Calculated properties

rev-vdW-DF2 run on In_2/α-cristobalite SiO₂(101) with 4.9 single Si–OH groups per nm², lowest-lying isomer found, unreacted with the support (remark: the same calculation in r2SCAN+rVV10 missed its lab check) finished: energy gain per atom on clustering of isolated adatoms (positive if clustering is favorable) = 0.37 eV, single-atom removal energy, referenced to an isolated adatom on the surface = 0.74 eV, binding energy per atom relative to free atoms (positive = bound) = 0.98 eV
DFT (PBEsol) run on a 3-atom Ir cluster on hydroxylated monoclinic HfO2(-111), with 2.3 terminal OH and 2.3 bridging OH per nm², lowest form found, including any reaction with the surface (remark: the same calculation in r2SCAN+rVV10 missed its lab check; may include a change of the surface itself; it reacts with the surface, and a lower structure may well be missing) finished: energy gain per atom on clustering of isolated adatoms (positive if clustering is favorable) = 1.21 eV, E_f/atom, referenced to the bulk metal = 2.98 eV, binding energy per atom relative to free atoms (positive = bound) = 5.40 eV
DFT (PBEsol) run on a 2-atom Ir cluster on graphene, lowest form found, unreacted with the surface (remark: the same calculation in r2SCAN+rVV10 missed its lab check) finished: energy gain per atom on clustering of isolated adatoms (positive if clustering is favorable) = 1.75 eV, single-atom removal energy, referenced to an isolated adatom on the surface = 3.51 eV, E_f/atom, referenced to the bulk metal = 4.80 eV, binding energy per atom relative to free atoms (positive = bound) = 3.57 eV
r²SCAN+rVV10 run on 4-atom Bi nanocluster on the Si(100)-(2×1) surface whose dimer atoms are each terminated by one H, lowest-lying isomer found, unreacted with the support (remark: this method missed its lab check; rests on an intact structure that is metastable against reacting with the surface) finished: energy gain per atom on clustering of isolated adatoms (positive if clustering is favorable) = 1.82 eV, single-atom removal energy, referenced to an isolated adatom on the surface = 3.16 eV
HSE06+D3(BJ)//r²SCAN+rVV10 run on a 4-atom W cluster on bare MgO(100), lowest form found, unreacted with the surface (remark: the same calculation in r2SCAN+rVV10 missed its lab check; the program warned about an electronic state; the flat form isn't level) finished: energy gain per atom on clustering of isolated adatoms (positive if clustering is favorable) = 2.63 eV, binding energy per atom relative to free atoms (positive = bound) = 4.33 eV, fragmentation energy into adsorbed clusters of 2 and 2 atoms = 4.53 eV
RPBE run on a 4-atom Mo cluster on Co(0001), lowest form found, unreacted with the surface (remark: the same calculation in r2SCAN+rVV10 missed its lab check) finished: energy gain per atom on clustering of isolated adatoms (positive if clustering is favorable) = 0.91 eV, single-atom removal energy, referenced to an isolated adatom on the surface = 1.24 eV, E_f/atom, referenced to the bulk metal = 1.33 eV, binding energy per atom relative to free atoms (positive = bound) = 4.32 eV, fragmentation energy into adsorbed clusters of 2 and 2 atoms = 1.64 eV
DFT (PBEsol) run on Ni_5/GaN(10-10) (clean surface), lowest-lying isomer found, unreacted with the support (remark: the same calculation in r2SCAN+rVV10 missed its lab check) finished: energy gain per atom on clustering of isolated adatoms (positive if clustering is favorable) = 0.90 eV, single-atom removal energy, referenced to an isolated adatom on the surface = 1.20 eV, E_f/atom, referenced to the bulk metal = 1.29 eV, binding energy per atom relative to free atoms (positive = bound) = 4.17 eV, fragmentation energy into adsorbed clusters of 3 and 2 atoms = 1.16 eV
HSE06+D3(BJ)//r²SCAN+rVV10 run on copper cluster (n = 6) on a monolayer MoS₂ support, lowest-lying isomer found, unreacted with the support (remark: the same calculation in r2SCAN+rVV10 missed its lab check) finished: energy gain per atom on clustering of isolated adatoms (positive if clustering is favorable) = 0.85 eV, binding energy per atom relative to free atoms (positive = bound) = 2.31 eV, fragmentation energy into adsorbed clusters of 4 and 2 atoms = 2.23 eV